Task: estimate the CCSD(T)//PBE0-D3(BJ) result for the gas-phase reaction RuCl4 → RuCl3 + Cl (remark: not checked against measurements; a ground state's spin is unsure; the program warned about an electronic state).
Answer: bond dissociation enthalpy at 298 K 246.8 kJ/mol

Q: What does r2SCAN+rVV10 give for a loss peak (mostly the O-H stretch of OH bonded to Si; the lower in wavenumber of 2 such) in the infrared difference spectrum (after less before, reacting groups only, field normal to the surface, 20 cm-1 line width) of the step O-H* + Si2Cl6 → O-Si(SiCl3)Cl2* + HCl (SiCl3 = trichlorosilyl) on amorphous SiO₂ with 4.1 OH/nm² (computational cell 1.5 nm² in area) (remark: such values missed their lab check in r2SCAN+rVV10; one small patch, and a learned potential made the glass; the product may have lower forms)?
A: The harmonic wavenumber is 3832 cm-1.

Q: What does ωB97M-V//ωB97X-D3(BJ) give for gaseous RhS2 (name: rhodium disulfide) (remark: not checked against measurements; a ground state's spin is unsure; spin-contaminated; lacks the spin-orbit correction)?
A: The anion vertical detachment energy is 3.01 eV.

Q: What does vdW-DF2 give for MoO2Cl2 adsorbed on bare Pt(111) (coverage 0.94 per nm², intact) (remark: the same calculation in r2SCAN+rVV10 missed its lab check; partly dissociated, with a bond stretched by over 18%)?
A: The adsorption energy (negative if bound) is -0.68 eV.

Task: estimate the r²SCAN result for the Al_Mo–F_Mo pair (with F off-center) in molybdenum (Im3̄m) (supercell of 108 sites, pair distance 1.91 Å, ideal sites 3.15 Å apart, 4 shared host neighbours, F with 4 neighbouring Mo).
Answer: shortest F-Mo distance 2.34 Å and displacement of F off the lattice site 1.41 Å

Task: estimate the rev-vdW-DF2 with spin-orbit coupling result for an antiparallel bilayer of MoSi2N4 in AbBcBbA CbBaBbC stacking (site order: bottom to top, uppercase = anion) (remark: not checked against measurements).
Answer: valence band maximum relative to the vacuum above (at Γ) -5.544 eV, share of the valence band maximum on layer 1 from the bottom 50 %, share of the valence band maximum on layer 2 from the bottom 50 %, conduction band minimum relative to the vacuum above (at K) -3.835 eV, share of the conduction band minimum on layer 1 from the bottom 50 % and share of the conduction band minimum on layer 2 from the bottom 50 %

Q: What does r²SCAN give for wurtzite GaN co-doped with Zn (25% of cation sites) and Nb (12.5% of cation sites) (0 GPa, Ga₃₀Zn₁₂Nb₆N₄₈ quasirandom supercell, single configuration) (remark: not checked against measurements)?
A: The electromechanical coupling kt² is 2.5 %.

Q: What does r²SCAN give for substitutional Ir on the Cu site at the (111) intrinsic stacking fault in copper (Fm3̄m)?
A: The Bader charge of Ir (on the site nearest the fault plane) is -0.67 e, the distance from Ir to its nearest atom (on the site nearest the fault plane) is 2.558 Å, the Bader charge of Ir (far from the fault) is -0.68 e, the distance from Ir to its nearest atom (far from the fault) is 2.558 Å and the relaxation volume (far from the fault) is 3.7 Å³.